Calculated properties

## La3In2 (Immm), -3.6% biaxial strain in the (010) plane, other dimensions held
DFT-HSE06 results
remark: without LO-TO splitting
highest zone-center phonon frequency: 163 cm-1

## SnInCu₂Pd₂ (I4mm), +0.8% biaxial strain in the (110) plane
DFT-r2SCAN results
strain normal to the (110) plane: -0.683 %

## HfZnN₂ (R3̄m)
MS0 results
calculated band gap: 1.56 eV

## TlNaS (P3m1)
r2SCAN0 results
volume: 26.9 Å³/atom

## In₂NaRbSi₂ (P4mm)
DFT-HSE06 results
formation energy: 0.06 eV/atom

## TaHfAlO₆ (P4₂nm)
r2SCAN+D3(BJ)-ATM results
volume: 11.0 Å³/atom

## PtRh (Pmmn)
rSCAN results
density of states within about 0.2 eV of the Fermi level: 1.633 states/eV per atom
mean Fermi velocity: 3.318 10⁵ m/s
energy relative to the P4/mmm structure: -3.60 meV/atom

## RhMoZrHf (F4̄3m)
AM05 results
density of states within about 0.2 eV of the Fermi level: 0.887 states/eV per atom
mean Fermi velocity: 3.656 10⁵ m/s

## GeSnSe₂ (P4/mmm)
DFT-PBEsol results
remark: without LO-TO splitting
highest zone-center phonon frequency: 122 cm-1

## Ga4PN2Sb (Pm)
DFT-HSE06 results
bulk modulus: 102 GPa

## SrPd3Au2 (Cmmm)
OFR2 results
remark: doubtful: the average over energy may be far from the value at the Fermi level itself, and can even change the other way
density of states within about 0.4 eV of the Fermi level: 0.591 states/eV per atom

## Ga₂ZnO₄ spinel
HSE03 results
calculated smallest direct gap: 4.348 eV